## antipolar orthorhombic (Pbca) HfO2 with Al on 6.25% of the cation sites and P on 6.25% of the cation sites, stress-free, one quasi-random Hf28Al2P2O64 cell
PBEsol results
remark: not checked against measurements
energy above the monoclinic phase: 98.1 meV per formula unit

## tetragonal (P42/nmc) ZrO2 with Ba on 6.25% of the cation sites and Mo on 6.25% of the cation sites, stress-free, one quasi-random Zr28Ba2Mo2O64 cell
LDA results
remark: the same calculation in r2SCAN+rVV10 missed its lab check; the monoclinic phase is strongly distorted
energy above the monoclinic phase: -29.5 meV per formula unit